With MACE-MPA-0 (machine-learned potential), we obtain for ZrTiGe2Si2 (C2) an E_f of -0.46 eV per atom.
With r2SCAN+rVV10, we obtain for orthorhombic chromous iodide (remark: doubtful: it includes the strain energy of another functional's geometry) an E_f of -0.84 eV per atom. In the lab, it shows a formation enthalpy of -159 kJ/mol (orthorhombic).
Calculations on TaWC (P3m1) with r²SCAN yield an E_f of -0.40 eV per atom.
Calculations on Hf2SSe3 (Pm) with MACE-MPA-0+D3(BJ) (machine-learned potential) yield an E_f of -1.46 eV per atom.
With RPBE, we obtain for Ti4Ni4Si3Ge (Pm) (remark: doubtful: it includes the strain energy of another functional's geometry) an E_f of -0.77 eV per atom.
Calculations on RuCoGeSi (P2_1) with r²SCAN (remark: doubtful: it includes the strain energy of another functional's geometry) yield an E_f of -0.34 eV per atom.
With GGA-PBE, we obtain for Mo2GeSi3 (Amm2) (remark: doubtful: it includes the strain energy of another functional's geometry) an E_f of -0.38 eV per atom.
Calculations on TaSiC2 (R3m) with r²SCAN (remark: doubtful: it includes the strain energy of another functional's geometry) yield an E_f of -0.02 eV per atom.
Calculations on Al5As2Sb3 (I-4m2) with LAK (remark: doubtful: it includes the strain energy of another functional's geometry) yield an E_f of -0.33 eV per atom.
Calculations on K2Sn2O3 (R-3m) with DFT-LDA yield an E_f of -1.70 eV per atom.
With GGA-PBE, we obtain for a 2D sheet of WMoSe4 (Pmmn) (1 layer) (remark: doubtful: it includes the strain energy of another functional's geometry) an E_f of -0.60 eV per atom.
With GGA-PBEsol, we obtain for La3YO6 (P3m1) an E_f of -3.48 eV per atom.
Calculations on Hf5ScFeSb2 (Amm2) with SCAN yield an E_f of -0.45 eV per atom.
With RPBE, we obtain for BaPbZrNbO6 (I4/mmm) (remark: doubtful: it includes the strain energy of another functional's geometry) an E_f of -2.52 eV per atom.
With PET-MAD-S 1.6 (machine-learned potential), we obtain for Si3H (P-3m1) (remark: doubtful: it includes the strain energy of another functional's geometry) an E_f of 0.05 eV per atom.
With GGA-PBEsol, we obtain for CsH2PO4 (P21/m) an E_f of -1.93 eV per atom. When it is measured, the formation enthalpy is -374 kcal/mol, or -2.027 eV/atom (298 K).
Calculations on In3Al2P3As2 (R3m) with GGA-PBEsol yield an E_f of -0.30 eV per atom.
Calculations on FeB-type titanium monosilicide with DFT-LDA yield an E_f of -0.84 eV per atom. In experiments on it, the formation enthalpy is -39.2 kcal/mol (298 K).
With MACE-MPA-0+D3(BJ) (machine-learned potential), we obtain for CeOS (P3m1) an E_f of -2.67 eV per atom.
With PET-OMat-S (machine-learned potential), we obtain for Al2B2P3N (P3m1) an E_f of -0.44 eV per atom.
Calculations on tetragonal bismuth(III) oxychloride (P4/nmm) with r2SCAN+D4 (remark: doubtful: it includes the strain energy of another functional's geometry) yield an E_f of -1.51 eV per atom. In the lab, BiOCl (P4/nmm) shows a formation enthalpy of -369 kJ/mol, or -1.27 eV/atom (tetragonal).
Calculations on SiGeN2O (Cc) with PBE+D3(BJ) (remark: doubtful: it includes the strain energy of another functional's geometry) yield an E_f of -1.10 eV per atom.
Calculations on scandium orthotantalate (Pc) with GGA-PBE yield an E_f of -3.16 eV per atom.
With PW91, we obtain for Ga2Al3As2Sb3 (Cm) (remark: doubtful: it includes the strain energy of another functional's geometry) an E_f of -0.28 eV per atom.
Calculations on InSb3Se2Te4 (Pm) with PBEsol+D3(BJ) (remark: doubtful: it includes the strain energy of another functional's geometry) yield an E_f of -0.18 eV per atom.
Calculations on In2Ga2PSb3 (Amm2) with GGA-PBEsol yield an E_f of -0.09 eV per atom.
Calculations on rock-salt aluminium arsenide (Fm-3m) with PET-OMat-S (machine-learned potential) yield an E_f of -0.19 eV per atom. Experiment gives AlAs (cubic, F-43m) a formation enthalpy of -116.3 kJ/mol, or -0.6027 eV/atom (298 K).
Calculations on GST-124 (R3m) with r²SCAN (remark: doubtful: it includes the strain energy of another functional's geometry) yield an E_f of -0.09 eV per atom. Measurements on GeSb2Te4 (layered tetradymite-like, R-3m) find a formation enthalpy of -79.14 kJ/mol, or -0.1172 eV/atom (298 K, silver-saturated, extrapolated from 455-505 K, EMF of galvanic cells).
Calculations on Pb2Si3Ge (P-6m2) with PET-OMat-S (machine-learned potential) yield an E_f of 0.35 eV per atom.
With DFT-LDA, we obtain for corundum-type In2O3 (R-3c) an E_f of -1.80 eV per atom. Experiment gives it a formation enthalpy of -1.9193 eV/atom (α, 298 K).
With MACE-MPA-0+D3(BJ) (machine-learned potential), we obtain for Ca3As2O8 (R-3m) an E_f of -2.49 eV per atom. Experimentally, Ca3As2O8 (R3c) has a formation enthalpy of -3330.5 kJ/mol, or -2.6553 eV/atom (298 K).
Calculations on ScTiC2 (R-3m) with r²SCAN (remark: doubtful: it includes the strain energy of another functional's geometry) yield an E_f of -0.69 eV per atom.